Compound, Space group, System, Functional, Remark, Result
gaseous GeH3(NHtBu), -, name: (tert-butylamino)germane, CCSD(T)//ωB97X-D3(BJ), not checked against measurements, vertical ionization energy 8.64 eV; adiabatic ionization energy (AIE) 8.08 eV
3C-SiC, F-43m, "La at the Si position, zero net charge, N↑ − N↓ = 1", HSE06 (partly with r2SCAN force constants) + T-matrix, "not checked against measurements; leaves out scattering by the defect's spin or reorientation; from a small supercell, whose images affect the defect strongly", lowest phonon scattering resonance frequency (sharp or broad) from phase-shift analysis 2.4 THz
V_O at the 180° (100) domain wall in orthorhombic Pca2_1 ZrO2, -, "tetragonal pattern inverted, polar layers in register, defect in charge state 0 at (0.25, 0.25, 0.25) (non-polar parent cell), 4-fold O site, wall coverage 1 per 51 Å², O-crossing path for wall motion through the cation plane", r2SCAN on r2SCAN+rVV10 geometries, not checked against measurements, "energy barrier for the domain wall to step through the defect in the easier direction 0.052 eV; domain-wall step barrier through the defect, harder direction 0.169 eV; maximum cumulative energy rise as the domain wall passes the defect, easier direction 0.184 eV; ΔE_barrier for the DW to pass the defect, overall, harder direction 0.189 eV; intrinsic domain-wall motion barrier (no defect) for the same wall area 0.071 eV"
hexafluorobutadiene adsorbed on bare β-Si3N4(0001), -, "coverage 0.67 per nm², reacted: split into C2F3 (on N and Si), C2F2 (on N and Si) and F (on Si), 1 C-C and 1 C-F bonds opened", ωB97M-V//r2SCAN+rVV10, "not checked against measurements; the surface is metastable, as it has a lower form; other products may be lower", reactive adsorption energy from the gas (negative if exothermic) -8.04 eV
amorphous In-Zn-O with In:Zn = 5:1, -, "O atom (bonded to 4 In at 2.08 to 2.26 Å), non-defective cell, melt-quench realization 7", DFT-r2SCAN, such values missed their lab check; a learned potential made the glass, oxygen-17 quadrupolar coupling C_Q -2.24 MHz; asymmetry parameter η of the electric field gradient tensor 0.09
cubic Y2O3, Ia-3, "Hf at the Y position paired with a H interstitial, charge 0, on the Y site with 6 O at 2.28 Å, atom: Y with 6 O at 2.23 to 2.43 Å and 1 H at 2.28 Å, 2.3 Å from the defect", HSE06 ΔSCF on r2SCAN geometries, "such values missed their lab check, which had only other elements", Y 3d BE shift referenced to the same crystallographic site in the pristine host 0.04 eV; Y 3d binding energy minus its site-averaged value in the defect-free lattice 0.01 eV
fluorinated (101) surface of anatase TiO2 carrying 5.2 terminal (singly bonded) and 5.2 bridging F per nm², -, "N atom (bonded to 2 C, and to Ti of the surface) of intact adsorbed pyridine, adsorbate coverage of 0.86 per nm²", PBEsol ΔSCF on r2SCAN+rVV10 geometries, "its lab check passed, but had no case like this", "N 1s binding energy (referenced to the vacuum level of the adsorbate-free surface, calibrated to one measured line) 406.04 eV"
single oxygen atom on the (110) face of iridium, -, -, DFT-PBEsol, the same calculation in r2SCAN+rVV10 missed its lab check on barriers, "ΔE_hop, easy direction 0.879 eV; hopping diffusion barrier along the second easiest direction 1.192 eV"
"Al0.67Sc0.33N:Ca,Ti (8.33 and 8.33 cat%, respectively), layered hexagonal structure with the layers fixed flat", -, "stress-free, Al24Sc16Ti4Ca4N48 SQS supercell, one configuration", r2SCAN+rVV10, -, mean Bader charge on Al atoms 2.50 e; mean Bader charge on Sc atoms 1.88 e; mean Bader charge on Ti atoms 2.05 e; mean Bader charge on Ca atoms 1.40 e; mean Bader charge on N atoms -2.16 e
Cu3Al, Pmmn, "free-standing 1.47 nm thick (100) film, with the a axis shorter than b, 7 atomic layers, 300 K, current along [001]", DFT-r2SCAN, not checked against measurements, ballistic conductance per width G/W at -0.2 eV relative to the Fermi level 15.2 G₀/nm; ballistic conductance per width G/W at -0.1 eV relative to the Fermi level 15.5 G₀/nm; ballistic conductance per width G/W at +0.1 eV relative to the Fermi level 17.0 G₀/nm; ballistic conductance per width G/W at +0.2 eV relative to the Fermi level 17.1 G₀/nm
CH2CHNCH2(a) → CH2CHNCH(a) + H(a) on the Al-terminated (100) face of NiAl, -, -, rev-vdW-DF2, not checked against measurements, reaction energy with each species adsorbed separately 0.37 eV
diamond-cubic Ge, -, "Fe interstitial, at the measured lattice, charge +1, spin 3/2, about C3v symmetry, nucleus: Ge with 4 Ge at 2.45 to 2.52 Å and 1 Fe at 2.52 Å, 2.52 Å from the atom with the most spin, mean of 3 alike", DFT-HSE06, the isotropic part lacks core polarization, a_iso(⁷³Ge) -1.06 MHz; anisotropic ⁷³Ge hyperfine coupling constant b (A∥ = a + 2b) 0.46 MHz